First-principles data

With B3LYP-D4/C-PCM with no outer waters, we obtain for aqueous [Ge(C3H4O3)(OH)2(H2O)] (trigonal bipyramidal, singlet, ligand bound by 1 alcohol O and 1 carboxyl O; ligand, in any protonation state: L-lactate) a bond length from Ge to the ligand's alcohol O of 1.797 Å, a bond length from Ge to the ligand's carboxyl O of 1.909 Å, a bond length from Ge to hydroxide of 1.780 Å and a bond length from Ge to water of 2.075 Å.